Computed values

According to r2SCAN, the (10-1) surface of La4Sn5Si2 (space group P2/m) has a surface energy σ of 0.60 J/m². At the r2SCAN level, a (001)-oriented surface of BaCuTe2 (space group P21/c) (remark: perhaps lowered by a distortion) shows a surface energy σ of 0.25 J/m². At the r2SCAN level, a (301)-oriented surface of Sr4Ca11TiO16 (space group I4/mmm) (remark: may be polar) shows a surface energy σ of 0.83 J/m². According to r2SCAN, a (001)-oriented surface of TaPd6Ag (space group P4/mmm) has a surface energy σ of 1.35 J/m².